| Crystal | Space group | Case | Functional | Remark | Result |
|---|---|---|---|---|---|
| wet chemical oxidation of the Si-Si bond in silicon (cluster model Si(SiH3)(OH)F-SiH3) by aqueous HO2⁻ | - | multistep oxidation in 1 M etchant with 3 extra explicit solvent waters | LC-ωPBE-D3(BJ)/SMD//B3LYP-D4 | this method missed its lab check | Gibbs energy barrier at 25 °C (largest rise from the reactants or any minimum reached first) 44.1 kJ/mol; log10 of the Eyring rate per bond in s⁻¹ (25 °C, 1 mol/L of etchant) 5.1 |
| α-cristobalite SiO2(101) with 4.9 Q3 silanols (single Si-OH) per nm² | - | reaction O-H* + SiMe3(OEt) → O-SiMe3* + EtOH (first ligand exchange), in-plane supercell area 1.63 nm² | rev-vdW-DF2//r²SCAN+rVV10 | not checked against measurements | adsorption energy before reaction (negative if bound) -0.82 eV; reaction energy (from the separated reactants to the separated products) -0.39 eV; reaction energy (from the separated reactants to the adsorbed products, before desorption) -1.22 eV; desorption energy of the gaseous product 0.83 eV |
| 4H-SiC | - | Pt_Si, at a hexagonal (h) Si lattice site, total spin moment 2 μB in the 0 charge state and 3 μB in the -1 charge state | DD-r²SCAN + one-dimensional multiphonon theory with HSE06 coupling | the spin is unsure; from an extrapolated curve; other routes probably dominate; such values missed their lab check badly, and real capture can be far faster | direct multiphonon capture cross-section at 300 K (hole capture at charge -1) 3.8e-23 cm² |
| reaction Al(CH2CHCH2)(N(CH3)2)2* → Al(N(CH3)2)2* + CH2CHCH2* on Al/Co-terminated CoAl(110) | - | - | r²SCAN+rVV10//rev-vdW-DF2 | the same calculation in rev-vdW-DF2 missed its lab check; the program warned about an electronic state; the slab's lower magnetic state isn't used | activation barrier from the adsorbed reactant 0.20 eV |
| Nb | No. 229 | stretched along [110], otherwise unconstrained | DFT (PBEsol) | - | true tensile stress (at 12.5% tensile strain) 13.4 GPa |
| stage-1 LiC6 | - | - | r2SCAN meta-GGA | not checked against measurements | squared Drude plasma energy (along a) 48.3 eV²; squared Drude plasma energy (along c) 7.80 eV² |
| t-ZrO2 (space group P42/nmc) co-doped with 3.12% La and 3.12% Ga on cation sites plus 1.56% compensating V_O per O site | - | cell and ions relaxed to zero stress, single Zr30LaGaO63 SQS cell | HSE06 hybrid DFT | not checked against measurements; the tetragonal cell is distorted, and is tetragonal only on average | mean optical permittivity 4.65 |
| MoSi2 | No. 139 | isolated [001] wire in vacuum, 0.63 nm in diameter,, Mo6Si12 per period, 18 atoms in total | RPBE on rescaled r²SCAN geometries | this method missed its lab check on elements' work functions | work function 4.32 eV |
| diamond cubic Si | - | Zn_i | HSE06 hybrid DFT | a lower state may be missing; a further charge may be stable; this method missed its lab check | highest stable charge 2 e; lowest stable charge 0.00 e |
| α-AlF3(01-12) at the pentacoordinated surface site | - | reaction AlI* + F* + HI(g) → AlI2* + HF(g) at a top Al atom (originally bonded to 5 F), 1.92 nm² slab cell | r²SCAN+rVV10 | not checked against measurements; a state may be metastable | reaction energy of the ligand's uptake 1.25 eV |
| Ta | No. 229 | Te substituting for Ta at the (112) coherent twin boundary, translated along the interface relative to the ideal geometry | r2SCAN meta-GGA | - | Bader charge of Te (on the site nearest the fault plane) -1.06 e; distance from Te to its nearest atom (on the site nearest the fault plane) 2.879 Å; Bader charge of Te (far from the fault) -1.05 e; distance from Te to its nearest atom (far from the fault) 2.93 Å; relaxation volume (far from the fault) 2.8 Å³ |
| Pd/WC(0001) (W-terminated, clean), single adatom | - | adsorption only, no surface reaction | RPBE | the same calculation in r2SCAN+rVV10 missed its lab check | binding energy against the free atom (positive if bound) 3.79 eV |
| reaction CH3C(CH)CHC(CH3)CH2O* + O* → CH3C(C)CHC(CH3)CH2O* + OH* on the Ru(10-11) surface | - | - | optB88-vdW//rev-vdW-DF2 | the same calculation in rev-vdW-DF2 missed its lab check | activation barrier from the separately adsorbed reactants 1.31 eV |
| single Cu atom adsorbed at an A-type, square-microfaceted step of Pt(111) | - | - | transition-state theory on PBEsol | the same calculation in r2SCAN+rVV10 missed its lab check on barriers; the prefactor is assumed, and may be tenfold off | rate per path of descending the step by exchange (25 °C) 30 s⁻¹; rate per path of descending the step by exchange (100 °C) 4600 s⁻¹; rate per path of descending the step by exchange (250 °C) 1.5e+06 s⁻¹; rate per path of descending the step by exchange (400 °C) 3.6e+07 s⁻¹ |
| a-Si3N4 slab terminated by NH2 (4.3 nm⁻²) and NH (4.3 nm⁻²) | - | reaction N-H* + Ru(EtCp)2 → N-Ru(EtCp)* + EtCpH (Ru(EtCp)2 = bis(ethylcyclopentadienyl)ruthenium) at a full inhibitor layer of butyltrihydroxysilane (bound by Si(nBu)(OH)3 + NH2* → SiC4H11O3* + NH3; 3.4 per nm²), less one molecule per cell,, in-plane cell area 1.16 nm² | HSE06-D3(BJ)//r²SCAN+rVV10 | not checked against measurements; its edge-sharing tetrahedra may be unusually reactive; one patch of a glass that a learned potential made; the reference layer relaxed to a lower form; the slab has a lower form | reaction energy (from the separated reactants to the adsorbed products) 1.86 eV |
| gaseous Pd(OH)2⁺ | - | quartet, cation of: dihydroxopalladium | r²SCAN-D4//ωB97X-D3(BJ) | the doublet is spin-contaminated, so the true gap may differ much | electronic energy of the doublet relative to the quartet 0.26 eV |
| butanal adsorbed on bare W(110) | - | coverage 0.88 per nm², intact | rev-vdW-DF2 | the same calculation in r2SCAN+rVV10 missed its lab check | adsorption energy (negative if bound) -2.38 eV |
| Fe–Sr pair (neutral atoms, isolated) | - | putative electronic ground state | scalar-relativistic r²SCAN | - | energy of the next electron configuration found above the lowest (0.3 Å apart) 0.99 eV; energy of the next electron configuration found above the lowest (0.35 Å apart) 0.48 eV; energy of the next electron configuration found above the lowest (0.45 Å apart) 0.34 eV; energy of the next electron configuration found above the lowest (0.5 Å apart) 0.31 eV; energy of the next electron configuration found above the lowest (0.6 Å apart) 0.55 eV; energy of the next electron configuration found above the lowest (0.7 Å apart) 0.04 eV |
| Si nitride Si-N scission by H3PO4 (SiF3-NH2 cluster, aqueous phase) | - | microsolvated by 3 extra waters, 1 mol/L etchant, associative route | r²SCAN-D4/SMD//B3LYP-D4 | this method missed its lab check; no saddle was found, so a constrained structure stands in for it | Gibbs energy of the first transition state relative to the separated reactants (Si-O forms, 25 °C) 23.9 kJ/mol |
| amorphous indium gallium zinc oxide with an atomic ratio of In:Ga:Zn = 1:3:6 | - | O atom (bonded to 1 In, 1 Ga and 1 Zn; 3.08 Å from the defect) at an O vacancy holding one H (charge +1; as H on metal; the missing O was bonded to 1 In, 1 Ga and 2 Zn; nearest metals Ga at 1.9 Å, Zn at 2.0 Å, Zn at 2.4 Å, In at 2.8 Å and Zn at 3.6 Å) | LAK on r²SCAN geometries | such values missed their lab check; a learned potential made the glass | quadrupole coupling C_Q of ¹⁷O 4.09 MHz |
| AlH2Cl(ads) on Al3Ta(110) with Al termination | - | - | detailed balance with unit sticking on optB88-vdW//rev-vdW-DF2 | the same calculation in rev-vdW-DF2 missed its lab check on binding energies | log10 of the desorption rate constant in s⁻¹ (200 °C) -4.0; log10 of the desorption rate constant in s⁻¹ (300 °C) -0.4; log10 of the desorption rate constant in s⁻¹ (400 °C) 2.2 |
| NbSi2 | No. 180 | Co_Nb | r²SCAN + defect scattering theory | not checked against measurements; it's magnetic in only some functionals | residual resistivity in the dilute limit (averaged over directions) 81.4 μΩ cm per at.%; residual resistivity in the dilute limit (along a) 93.4 μΩ cm per at.%; residual resistivity in the dilute limit (along c) 57.4 μΩ cm per at.% |
| gas-phase oxidative addition Rh(C2H4)2(acac) + H2O → RhH(C2H4)2(acac)(OH) | - | acac: acetylacetonate | transition-state theory with Eckart tunneling on r²SCAN-D4//ωB97X-D3(BJ) | the same calculation in ωB97M-V missed its lab check on rates; may be far slower at low pressure | log10 of the rate constant in cm³ molecule⁻¹ s⁻¹ (100 °C, high-pressure limit) -32.7; log10 of the rate constant in cm³ molecule⁻¹ s⁻¹ (200 °C, high-pressure limit) -28.7; log10 of the rate constant in cm³ molecule⁻¹ s⁻¹ (300 °C, high-pressure limit) -26.0; log10 of the rate constant in cm³ molecule⁻¹ s⁻¹ (400 °C, high-pressure limit) -24.0 |
| an isolated pair of neutral Na and Mo atoms | - | lowest electronic state found, relative to the separate atoms | scalar-relativistic CCSD(T) | not checked against measurements | interaction energy (0.25 Å apart) 5390.2 eV; interaction energy (0.3 Å apart) 3509.3 eV; interaction energy (0.35 Å apart) 2401.6 eV; interaction energy (0.4 Å apart) 1716.8 eV; interaction energy (0.45 Å apart) 1263.7 eV; interaction energy (0.5 Å apart) 935.7 eV |
| Al | No. 225 | free-standing (100) nanofilm (thickness 0.4 nm), 2 monolayers, 300 K, transport along [001] | RPBE on rescaled r²SCAN geometries | not checked against measurements | ballistic conductance per width (Fermi level shifted by -0.2 eV) 8.54 G₀/nm; ballistic conductance per width (Fermi level shifted by -0.1 eV) 8.55 G₀/nm; ballistic conductance per width (Fermi level shifted by +0.1 eV) 9.17 G₀/nm; ballistic conductance per width (Fermi level shifted by +0.2 eV) 9.61 G₀/nm |
| the gas-phase reaction TaCl4Br → TaCl3Br + Cl | - | - | PBE0-D3(BJ) | - | Ta-Cl distance to the leaving ligand in the reactant 2.313 Å; total Wiberg-Mayer bond order to the leaving ligand 0.96; relaxed force constant of the bond that breaks 226 N/m; Bader charge on the leaving ligand in the reactant -0.55 e; electronic dissociation energy to unrelaxed fragments 433 kJ/mol |
| Sc3PbC | No. 221 | geometry optimized at the r²SCAN level | HSE06 hybrid DFT | - | ballistic conductance per area (across the (001) plane) 0.399 ×10¹⁵ S/m²; ballistic conductance per area (across the (110) plane) 0.360 ×10¹⁵ S/m²; ballistic conductance per area (across the (111) plane) 0.362 ×10¹⁵ S/m² |
| polar orthorhombic HfO2 (space group 29) with cation-site Sc at 6.25% and compensating O vacancies on 1.56% of the O sublattice | - | (001) film, ε_xx = ε_yy = 0%, single SQS cell (Hf30Sc2O63) | r²SCAN+rVV10 | - | mean Bader charge of Sc 2.12 e; mean Bader charge of Hf 2.73 e; mean Bader charge of O -1.37 e |
| gas-phase dissociation ReO2Me⁺ → ReO2 + CH3⁺ | - | - | ωB97M-V//ωB97X-D3(BJ) | not checked against measurements | dissociation energy at 0 K 4.14 eV |
| O vacancy at the 180° domain wall on (100) in polar orthorhombic (Pca2₁) Hf0.5Zr0.5O2 | - | with the tetragonal pattern reversed and the polar layers in register, cations ordered in planes that alternate along c, charge +2, defect at (0.25, 0.75, 0.25) of the non-polar parent's cell, 3-fold O site, one defect per 51 Å² of wall, wall moving with oxygen crossing the cation plane | r²SCAN+rVV10 | not checked against measurements; the wall slides freely from some places; the top may be too high, as the path runs back on itself; a well on the path isn't counted; uncorrected for its images' field, which can attract the wall | highest overall climb for the wall to pass the defect (easier direction) 1.224 eV; highest overall climb for the wall to pass the defect (harder direction) 1.290 eV |
| monoclinic Ga2O3 | - | C_O, at the 4i position with 3 Ga nearest neighbours at 1.87 Å on average | r²SCAN with HSE06 band edges | a charge may not be stable | zero phonon line (electron capture at charge +1) 2.24 eV; relaxation energy (electron capture at charge +1) 1.38 eV; mean phonon energy (electron capture at charge +1) 78 meV; lower bound on the Huang Rhys factor (electron capture at charge +1) 17.9; classical barrier to nonradiative capture (electron capture at charge +1) 0.13 eV; emission width at 300 K (electron capture at charge +1) 0.81 eV |
| the gas-phase reaction Zr(NMe2)3(O2CH) → ZrH(NMe2)3 + CO2 | - | - | transition-state theory on CCSD(T)//PBE0-D3(BJ) | not checked against measurements; the saddle lies below the separated products | log10 of the high-pressure rate constant in s⁻¹ (200 °C) -7.5; log10 of the high-pressure rate constant in s⁻¹ (300 °C) -3.8; log10 of the high-pressure rate constant in s⁻¹ (400 °C) -1.3 |